B2GP-PLYP-D3(BJ)//ωB97X-D3(BJ) predicts that the gas-phase dissociative electron attachment e⁻ + ZnEt(nPr) → ZnEt⁻ + nPr (remark: not checked against measurements) has a thermodynamic threshold (T = 0 K) of 2.06 eV. r2SCAN-D4//ωB97X-D3(BJ) gives the gas-phase dissociative ionization e⁻ + Ru(OAc)3 → Ru(OAc)2⁺ + OAc + 2 e⁻ (remark: not checked against measurements) a thermodynamic threshold (T = 0 K) of 10.89 eV. ωB97M-V//ωB97X-D3(BJ) predicts that the gas-phase dissociative electron attachment e⁻ + OsF2 → OsF + F⁻ (remark: not checked against measurements; includes a large, rough spin-orbit shift) has a thermodynamic threshold (T = 0 K) of 1.83 eV. r2SCAN-D4//ωB97X-D3(BJ) gives Mn(CO)3⁺ formation from gas-phase MnCl(CO)3 (e⁻ + MnCl(CO)3 → Mn(CO)3⁺ + Cl + 2e⁻) (remark: not checked against measurements) a thermodynamic threshold (T = 0 K) of 11.66 eV. PBE0-D3(BJ)//ωB97X-D3(BJ) gives I⁺ fragment ion production via e⁻ + AlHI$_{2}$ → AlHI + I⁺ + 2e⁻ in the gas phase (remark: not checked against measurements) a thermodynamic threshold (T = 0 K) of 13.78 eV. B2GP-PLYP-D3(BJ)//ωB97X-D3(BJ) gives the electron-attachment-induced fragmentation of vapor-phase PHCl into PCl⁻ and neutral H (remark: not checked against measurements) a thermodynamic threshold (T = 0 K) of 1.88 eV. B2GP-PLYP-D3(BJ)//ωB97X-D3(BJ) predicts that the gas-phase DEA reaction NbO$_{2}$Br + e⁻ → NbO$_{2}$ + Br⁻ (remark: not checked against measurements) has a thermodynamic threshold (T = 0 K) of 0.87 eV. B2GP-PLYP-D3(BJ)//ωB97X-D3(BJ) gives the gas-phase dissociative ionization e⁻ + ReO2(OH) → ReO2⁺ + OH + 2 e⁻ (remark: not checked against measurements; a ground state's spin is unsure) a thermodynamic threshold (T = 0 K) of 14.31 eV. B2GP-PLYP-D3(BJ)//ωB97X-D3(BJ) predicts that the gas-phase dissociative electron attachment e⁻ + WOCl4(C2H4) → WOCl3(C2H4) + Cl⁻ (remark: not checked against measurements) has a thermodynamic threshold (T = 0 K) of -0.69 eV. PBE0-D3(BJ)//ωB97X-D3(BJ) gives the gas-phase dissociative electron attachment e⁻ + InMe3(NH3) → InMe3⁻ + NH3 (remark: not checked against measurements) a thermodynamic threshold (T = 0 K) of 0.37 eV. B2GP-PLYP-D3(BJ)//ωB97X-D3(BJ) gives the gas-phase dissociative ionization e⁻ + SnCl4(NHMe2) → SnCl4⁺ + HNMe2 + 2 e⁻ (remark: not checked against measurements) a thermodynamic threshold (T = 0 K) of 12.13 eV. ωB97M-V//ωB97X-D3(BJ) predicts that the Mo(CO)(PF3)⁻ + CO⁺ ion-pair channel of gas-phase Mo(CO)2(PF3) under electron impact (remark: not checked against measurements) has a thermodynamic threshold (T = 0 K) of 15.31 eV. PBE0-D3(BJ)//ωB97X-D3(BJ) gives the gas-phase dissociative ionization e⁻ + BMe2(OSiMe3) → BMe(OSiMe3) + CH3⁺ + 2 e⁻ (remark: not checked against measurements) a thermodynamic threshold (T = 0 K) of 14.18 eV. B2GP-PLYP-D3(BJ)//ωB97X-D3(BJ) gives the gas-phase ion-pair formation e⁻ + N2H2 → NH⁺ + NH⁻ + e⁻ (parent molecule: diazene) (remark: not checked against measurements; a ground state's spin is unsure) a thermodynamic threshold (T = 0 K) of 18.32 eV. r2SCAN-D4//ωB97X-D3(BJ) predicts that the gas-phase dissociative electron attachment e⁻ + Ti(NMe2)(OH) → Ti(NMe2) + OH⁻ (remark: not checked against measurements; a ground state's spin is unsure) has a thermodynamic threshold (T = 0 K) of 3.59 eV. CCSD(T)//ωB97X-D3(BJ) gives the gas-phase DEA reaction TiH$_{2}$Cl + e⁻ → TiH$_{2}$ + Cl⁻ (remark: not checked against measurements) a thermodynamic threshold (T = 0 K) of 1.32 eV.